Task: estimate the GGA-PBEsol result for CaScPt2Ga2 (space group No. 164) (constrained to the SrScPt2Ga2 lattice).
Answer: calculated band gap 0.0 eV

Q: What does MVS give for Al4SiGe3P4 (space group No. 8) (ε_biax = -2% in the (001) plane)?
A: The calculated band gap is 1.0 eV.

Q: What does HISS+SOC give for HfRuSn (space group F-43m)?
A: The calculated band gap is 0.0 eV.

Task: estimate the B1WC result for InAlSb2 (space group Pmm2).
Answer: calculated band gap 1.2 eV

Task: estimate the HSEsol result for PdPtNi2GeSi (space group P4mm).
Answer: calculated band gap 0.0 eV

Task: estimate the optB88-vdW result for La2AsBi (space group No. 166).
Answer: calculated band gap 0.0 eV

Q: What does LDA give for VWAuPt (space group No. 47)?
A: The calculated band gap is 0.0 eV.

Task: estimate the HSE06 result for MgAuF4 (space group No. 14).
Answer: calculated band gap 0.0 eV

Q: What does LAK give for Sn2PbSi5 (space group Cm)?
A: The calculated band gap is 0.2 eV.

Q: What does HSE06 give for BaSrCa2Bi2O (space group I4mm)?
A: The calculated band gap is 1.2 eV.

Task: estimate the HSE06 result for GaAuBi2 (space group No. 160) (at p = 6 GPa).
Answer: calculated band gap 0.0 eV

Q: What does HSE06 give for ZnGaAlO4 (space group No. 82)?
A: The calculated band gap is 4.5 eV.

Q: What does HISS give for Au3Ga3SSe5 (space group No. 8)?
A: The calculated band gap is 0.0 eV.

Task: estimate the AM05 result for ZrCoAl5 (space group No. 123).
Answer: calculated band gap 0.0 eV

Task: estimate the r²SCAN result for Ba2Zn2OSe2F2 (space group No. 139).
Answer: calculated band gap 2.2 eV

Q: What does B3LYP give for B4NP2As (space group No. 25)?
A: The calculated band gap is 1.9 eV.

Q: What does DSH give for BaZrV2O8 (space group No. 164)?
A: The calculated band gap is 6.2 eV.

Task: estimate the SCAN result for L12 CrNi3 (space group No. 221).
Answer: calculated band gap 0.0 eV

Task: estimate the LDA result for LaRh2B2P (space group No. 139).
Answer: calculated band gap 0.0 eV

Q: What does HSE06 give for In2SbGaAlAs5 (space group Cm)?
A: The calculated band gap is 0.6 eV.

Q: What does HSEsol give for TaVWRu (space group No. 99)?
A: The calculated band gap is 0.0 eV.

Q: What does HSE06 give for Zr4CN3 (space group No. 38)?
A: The calculated band gap is 0.0 eV.

Q: What does HSE12s give for HfNb2C3 (space group No. 164)?
A: The calculated band gap is 0.0 eV.

Measurements on unstrained Sr3V2O8 (rhombohedral, R-3m) find an optical gap of 3.85 eV (fundamental absorption boundary, optical absorption).
Q: What does vdW-DF-cx give for Sr3V2O8 (space group No. 166) (ε_biax = -1.5% in the (10-10) plane)?
A: The calculated band gap is 3.6 eV.

Task: estimate the HSE06 result for BeMgSnSiP4 (space group No. 82).
Answer: calculated band gap 1.8 eV

Task: estimate the AM05 result for Pd2LiSn (space group No. 225).
Answer: calculated band gap 0.0 eV

Q: What does r²SCAN give for AlGa3Sb2As2 (space group No. 156) (at p = 4 GPa) (remark: doubtful: the gap is so narrow that the bands may be crossed or inverted)?
A: The calculated band gap is 0.1 eV.

Q: What does LMBJ give for MgZn5CdS7 (space group No. 8)?
A: The calculated band gap is 3.6 eV.

Q: What does r²SCAN give for FrScTe2 (space group No. 194)?
A: The calculated band gap is 1.2 eV.

Task: estimate the B3LYP+SOC result for Cd2Sn2AsSb3 (space group No. 5) (uniaxial strain ∥ [100]: +1.5%) (remark: doubtful: the k-points may have missed a band edge, or a crossing of bands).
Answer: calculated band gap 0.4 eV

Q: What does LDA give for In2GaN3 (space group No. 164) (constrained to the Sc2GaN3 lattice)?
A: The calculated band gap is 0.8 eV.

Q: What does DD-PBE0 give for CsCuTe (space group P21/m)?
A: The calculated band gap is 3.2 eV.